Nb2Mo (P-3m1) by PET-OMAD-S (machine-learned potential) -> elastic stiffness coefficient c44 62.27 GPa, polycrystalline Poisson's ratio ν (Hill average) 0.377, longitudinal wave velocity of the polycrystalline aggregate 5.102 km/s, transverse acoustic velocity vT in polycrystalline form 2.264 km/s, Debye temperature from elastic constants 297.6 K
Sc5AlN6 (C2/m), +1% uniaxial strain along [100], other dimensions held by PBE -> ΔE vs. the undeformed cell 1.303 meV atom⁻¹, uniaxial stress (tension positive) 3.879 GPa
BaPbZr2O6 (Pmm2), -1.2% uniaxial strain along [100] by LDA -> electron band mass 0.65 m_e
SnPbSSe (Pm), -0.75% uniaxial strain along [010] by LDA -> electron band mass 0.13 m_e
wurtzite AlSb, -4.5% biaxial strain in the (0001) plane, other dimensions held by PBE -> harmonic average of the effective mass of holes over crystal directions 0.234 m_e, ΔE vs. the undeformed cell 52.35 meV atom⁻¹, average in-plane stress (tensile positive) -6.790 GPa; vs measured: unstrained AlSb (F-43m): hole mass 0.4 m_e (mean value)
SrInVO4 (I4mm), at 5 GPa by PBEsol -> mean atomic volume 12 Å³ per atom
CdZn3O4 (Cm) by PBE -> d_min(Zn–first shell) 1.982 angstrom, maximum distance from Zn to its first-shell neighbors 2.064 angstrom
Nb2WVS8 (P3m1) by PBE+D3(BJ) -> calculated density 5.241 g cm⁻³, average distance from each atom to its closest neighbor 2.423 angstrom, lattice parameter a 3.225 angstrom, c-axis length 23.82 angstrom, avg. NN distance at the V site (6 neighbors) 2.371 angstrom
Al4Se3Te3 (P2/m), +1.5% biaxial strain in the (001) plane, other dimensions held by PBE+D3(BJ) -> average distance from each atom to its closest neighbor 2.605 angstrom, d_min(Te–first shell) 2.659 angstrom, maximum distance from Te to its first-shell neighbors 2.891 angstrom
SiCO4 (P2) by HSE06@PBE -> theoretical bandgap 8.6 eV
rock salt TiN (Fm-3m) by r²SCAN+rVV10 -> D(E) averaged from about 0.2 eV below to about 0.2 eV above EF 0.403 states/eV per atom, mean Fermi speed 7.331 10⁵ m/s, VRH shear modulus G 207.7 GPa, modulus of elasticity (Hill average) 506.9 GPa, elastic stiffness coefficient c11 638.9 GPa, elastic stiffness coefficient c12 133.9 GPa; vs measured: shear modulus 192 GPa (cubic), Young's modulus 340 GPa, C11 625 GPa (cubic), C12 165 GPa (cubic)
Nb3Mo3CoAg (R3), -0.75% biaxial strain in the (0001) plane by PBE -> mean atomic volume 16 Å³ per atom